{"compound": "HZO", "space_group": "No. 7", "system": "complex formed by an Y-on-Hf substitution and a F-on-O substitution (Y_Hf–F_O), polar orthorhombic phase, Hf and Zr in alternate (001) planes, charge -1, spin 1/2, on the O site with 1 Hf and 2 Zr at a mean 2.11 Å, about C1 symmetry, nucleus: Zr with 6 O at 2.11 to 2.39 Å and 1 F at 2.18 Å, with the most spin", "method": "HSE", "remark": "hardly checked against measurements for such a metal; this charge is never the stable one; much of the isotropic part may be the PAW potential's error; the isotropic part is numerically unsure by about 3 MHz; the orbital term is left out, and may be large; the isotropic part lacks core polarization", "A(⁹¹Zr) principal value (smallest in magnitude) [MHz]": 47.6, "⁹¹Zr hyperfine interaction tensor eigenvalue of second-largest magnitude [MHz]": 77.3, "A(⁹¹Zr) principal value (largest in magnitude) [MHz]": 97.9}
{"compound": "monoclinic zirconia", "space_group": "No. 14", "system": "Mn-on-Zr substitution (Mn_Zr), charge -1, spin 2, about C1 symmetry, nucleus: Zr with 7 O at 2.05 to 2.28 Å, 3.13 Å from the atom with the most spin", "method": "HSE", "remark": "hardly checked against measurements for such a metal; the isotropic part is numerically unsure by about 3 MHz; the isotropic part lacks core polarization", "A(⁹¹Zr) principal value (smallest in magnitude) [MHz]": -2.44, "⁹¹Zr hyperfine interaction tensor eigenvalue of second-largest magnitude [MHz]": -2.91, "A(⁹¹Zr) principal value (largest in magnitude) [MHz]": -3.96}